Simulation summary

Crystal  Space group  System  Functional  Remark  Ionization potential (IP) [eV]
Co2Rb2RhS4  Fmmm, No. 69  (110) facet, 9.8-Å-thick slab  DFT (LDA)  -  3.42
Ge3NiPt2Ti3  P3m1, No. 156  (11-20) facet, 8.2-Å-thick slab  hybrid DFT (HSE06)  -  4.34
Rb2NbO3F  I4mm  (100) surface, 10.0 Å film  DFT (LDA)  -  3.74
ScSe2  -  (001) surface slab, thickness ≈ 10 Å  HSEsol  -  5.76
CuSScSe  C2/m, No. 12  (100) facet, 12.4-Å-thick slab  vdW-DF3-opt1  -  4.88
FGaS  -  neutral S-site vacancy in a sheet, 48 atoms per supercell  HSE12s  doubtful  7.05
Cs2S4Sn2Sr  C2/m, No. 12  (110) facet, 7.9-Å-thick slab  DFT-PBEsol  -  4.25
Cd2MgS6Zn3  P31m, No. 157  (10-10) facet, 5.9-Å-thick slab  DFT (r2SCAN)  -  6.42